glassy SnGeTeS (atomic ratio Sn:Ge:Te:S = 14:36:19:31) | r2SCAN with HSE06's shift (remark: a learned potential made the glass; this method failed a lab check: Tauc gap, between like materials) | theoretical optical band gap E_g from the Tauc plot 0.764 eV
amorphous Si75Y25 oxide | r2SCAN+rVV10 (remark: a learned potential made the glass) | dens. 3.033 g/cm^3 | Young's modulus E 73.2 GPa | mean coordination of the cations 4.59 | bond length averaged over all bonds 1.859 Å | formation energy -3.17 eV/atom
melt-quenched amorphous FeYB (atomic ratio Fe:Y:B = 60:9:31) | DFT-r2SCAN (remark: a learned potential made the glass) | dens. 6.559 g/cm^3 | average number of nearest neighbors per atom 11.5 | bond length averaged over all bonds 2.486 Å | formation energy -0.0540 eV/atom
amorphous Si88Sr12 oxynitride with 83% N | r2SCAN with HSE06's shift (remark: a learned potential made the glass) | theoretical optical band gap E_g from the Tauc plot 4.62 eV | optical constant n at 633 nm 1.972
glassy Si–Mg–O (29.8 at.% Si, 5.3 at.% Mg and 64.9 at.% O) | r2SCAN with HSE06's shift (remark: a learned potential made the glass) | theoretical optical band gap E_g from the Tauc plot 6.90 eV | optical constant n at 633 nm 1.486
amorphous Si36Sb10Se40S14 | r2SCAN+rVV10 (remark: a learned potential made the glass) | dens. 3.319 g/cm^3 | Young's modulus E 23.0 GPa | average number of nearest neighbors per atom 2.83 | bond length averaged over all bonds 2.340 Å | formation energy -0.322 eV/atom
glassy GaGeTeSe (atomic ratio Ga:Ge:Te:Se = 13:31:44.8:11.2) | r2SCAN+D3 (remark: a learned potential made the glass) | formation energy -0.109 eV/atom
glassy Al–Zr–Hf–O (24.7 at.% Al, 9.4 at.% Zr, 3.4 at.% Hf and 62.5 at.% O) | r2SCAN with HSE06's shift (remark: a learned potential made the glass) | theoretical optical band gap E_g from the Tauc plot 5.58 eV | optical constant n at 633 nm 1.887
glassy Si–Y–B–O–N (25.1 at.% Si, 9 at.% Y, 3.4 at.% B, 50 at.% O and 12.5 at.% N) | r2SCAN with HSE06's shift (remark: a learned potential made the glass) | theoretical optical band gap E_g from the Tauc plot 5.17 eV | optical constant n at 633 nm 1.726
amorphous Sn57In20Si14Zn9 oxide | r2SCAN+rVV10 (remark: a learned potential made the glass) | dens. 5.937 g/cm^3 | Young's modulus E 106 GPa | mean coordination of the cations 5.44 | bond length averaged over all bonds 2.033 Å | formation energy -1.90 eV/atom
glassy Si–Al–Te–O (9.3 at.% Si, 7.3 at.% Al, 18 at.% Te and 65.5 at.% O) | r2SCAN with HSE06's shift (remark: a learned potential made the glass) | theoretical optical band gap E_g from the Tauc plot 3.88 eV | optical constant n at 633 nm 1.868
amorphous Si58La30Ca12 oxide | r2SCAN with HSE06's shift (remark: a learned potential made the glass) | optical constant n at 633 nm 1.728
amorphous Ge5Te82Se13 | r2SCAN with HSE06's shift (remark: a learned potential made the glass) | optical constant n at 1550 nm 4.670
glassy GaSiTeSe (atomic ratio Ga:Si:Te:Se = 10:8:28.7:53.3) | a learned potential | dens. 4.558 g/cm^3 | number of atoms per unit volume 31.21 atoms/nm³ | average number of nearest neighbors per atom 2.434
glassy La–Ti–Mg–Y–O (21.9 at.% La, 7.6 at.% Ti, 6.8 at.% Mg, 3.6 at.% Y and 60.2 at.% O) | r2SCAN+rVV10 (remark: a learned potential made the glass) | dens. 5.454 g/cm^3 | Young's modulus E 91.2 GPa | mean coordination of the cations 6.07 | bond length averaged over all bonds 2.307 Å | formation energy -3.55 eV/atom
glassy Al–Si–B–O (20.1 at.% Al, 14.1 at.% Si, 3 at.% B and 62.8 at.% O) | r2SCAN with HSE06's shift (remark: a learned potential made the glass) | theoretical optical band gap E_g from the Tauc plot 6.24 eV | optical constant n at 633 nm 1.583
glassy Si–Sr–O–N (27.3 at.% Si, 11.7 at.% Sr, 50 at.% O and 11 at.% N) | DFT-r2SCAN (remark: a learned potential made the glass) | static dielectric constant ε_0 8.65
melt-quenched amorphous CoHfB (atomic ratio Co:Hf:B = 65:19:16) | DFT-r2SCAN (remark: a learned potential made the glass) | dens. 10.40 g/cm^3 | average number of nearest neighbors per atom 11.8 | bond length averaged over all bonds 2.535 Å | formation energy -0.125 eV/atom
glassy GeTeSe (atomic ratio Ge:Te:Se = 16:68:16) | r2SCAN with HSE06's shift (remark: a learned potential made the glass; this method failed a lab check: Tauc gap, between like materials) | theoretical optical band gap E_g from the Tauc plot 0.661 eV
glassy Si–P–O (28.8 at.% Si, 3.9 at.% P and 67.3 at.% O) | r2SCAN with HSE06's shift (remark: a learned potential made the glass) | theoretical optical band gap E_g from the Tauc plot 7.94 eV | optical constant n at 633 nm 1.493
glassy Hf–Sc–Zr–O–N (23.9 at.% Hf, 10.5 at.% Sc, 3 at.% Zr, 48.8 at.% O and 13.8 at.% N) | DFT-r2SCAN (remark: a learned potential made the glass) | static dielectric constant ε_0 22.7
amorphous Ge16Te84 | r2SCAN with HSE06's shift (remark: a learned potential made the glass; this method failed a lab check: Tauc gap, between like materials) | theoretical optical band gap E_g from the Tauc plot 0.576 eV
glassy SbSe6S3 | r2SCAN+rVV10 (remark: a learned potential made the glass) | dens. 3.811 g/cm^3 | Young's modulus E 10.8 GPa | bond length averaged over all bonds 2.355 Å | formation energy 0.0466 eV/atom
glassy Al–B–O (27.6 at.% Al, 12.4 at.% B and 60 at.% O) | r2SCAN+rVV10 (remark: a learned potential made the glass) | dens. 2.862 g/cm^3 | Young's modulus E 124 GPa | mean coordination of the cations 4.20 | bond length averaged over all bonds 1.719 Å | formation energy -3.00 eV/atom
glassy SiN0.562 (density 2.684 g/cm³) | r2SCAN+rVV10 (remark: a learned potential made the glass) | Young's modulus E 174 GPa | average number of nearest neighbors per atom 3.62 | bond length averaged over all bonds 1.999 Å | formation energy -0.513 eV/atom | P -1.1 GPa
amorphous Sn51Si26Zn12Ga11 oxide | r2SCAN+rVV10 (remark: a learned potential made the glass) | dens. 5.195 g/cm^3 | Young's modulus E 110 GPa | mean coordination of the cations 5.04 | bond length averaged over all bonds 1.949 Å | formation energy -2.05 eV/atom
amorphous Nb76Ta24 oxide | r2SCAN+rVV10 (remark: a learned potential made the glass) | mean coordination of the cations 5.54 | bond length averaged over all bonds 1.950 Å | formation energy -2.88 eV/atom
glassy Si–La–B–Ge–O (17.9 at.% Si, 7.5 at.% La, 6.8 at.% B, 3.6 at.% Ge and 64.3 at.% O) | r2SCAN+rVV10 (remark: a learned potential made the glass) | dens. 3.482 g/cm^3 | Young's modulus E 65.1 GPa | mean coordination of the cations 4.49 | bond length averaged over all bonds 1.906 Å | formation energy -2.93 eV/atom
amorphous Ge43Si17Se40 | DFT-r2SCAN (remark: a learned potential made the glass) | static dielectric constant ε_0 16.0
melt-quenched amorphous Si–Sb–Te (21 at.% Si, 13 at.% Sb and 66 at.% Te) | DFT-r2SCAN (remark: a learned potential made the glass) | static dielectric constant ε_0 17.3
glassy B–Si–Al–Zn–O (15.8 at.% B, 15 at.% Si, 4.1 at.% Al, 2.6 at.% Zn and 62.5 at.% O) | r2SCAN+rVV10 (remark: a learned potential made the glass) | dens. 2.277 g/cm^3 | Young's modulus E 47.3 GPa | mean coordination of the cations 3.62 | bond length averaged over all bonds 1.583 Å | formation energy -2.73 eV/atom
glassy BN:H (73 at.% B, 10 at.% N and 17 at.% H, density 2.525 g/cm³) | r2SCAN+rVV10 (remark: a learned potential made the glass) | Young's modulus E 397 GPa | average number of nearest neighbors per atom 5.56 | bond length averaged over all bonds 1.730 Å | formation energy 0.0364 eV/atom | P 16 GPa